Simulation summary

* hexagonal CoNi3(11-20) surface (P-6m2), t_film = 7.4 Å: HSE06 (remark: doubtful: it includes the strain energy of another functional's geometry) surface energy per unit area 1.5 J/m2
* tetragonal V4Al3(100) surface (I4/mmm), t_film = 7.8 Å: r2SCAN surface energy per unit area 2.5 J/m2
* tetragonal V2MoMn (P4/mmm), Re substitutional on Mn (Re_Mn), 1/8 substitution: r2SCAN+rVV10 substitution energy -0.8 eV
* tetragonal AgCuIn2Se4(100) surface (I-42m), t_film = 5.9 Å: HLE16 electron affinity 6.0 eV